[r2SCAN+rVV10 shifted to the HSE06 gap] Na2SrTe4Th (space group P2/m): calculated onset above band gap = 0.76 eV, onset of direct absorption at 10 per μm = 2.85 eV, direct absorption at 589 nm = 0.10 per μm, efficiency of an ideal solar cell 0.5 μm thick by direct absorption = 9.1 %
[r2SCAN shifted to the HSE06 gap] alpha-FeP4 (space group P21/c): calculated onset above band gap = 0.26 eV, onset of direct absorption at 10 per μm = 2.63 eV, direct absorption at 589 nm = 0.00 per μm, efficiency of an ideal solar cell 0.5 μm thick by direct absorption = 15.1 %
[r2SCAN+rVV10 shifted to the HSE06 gap] K2TiBr4F2 (space group C2/m): calculated onset above band gap = 0.41 eV, onset of direct absorption at 10 per μm = 3.05 eV, direct absorption at 589 nm = 0.00 per μm, efficiency of an ideal solar cell 0.5 μm thick by direct absorption = 5.9 %
[r2SCAN+rVV10 shifted to the HSE06 gap] I3NNd2 (space group C2/m) (remark: 4f levels left out): calculated onset above band gap = 0.19 eV, onset of direct absorption at 10 per μm = 3.89 eV, direct absorption at 589 nm = 0.00 per μm, efficiency of an ideal solar cell 0.5 μm thick by direct absorption = 15.0 %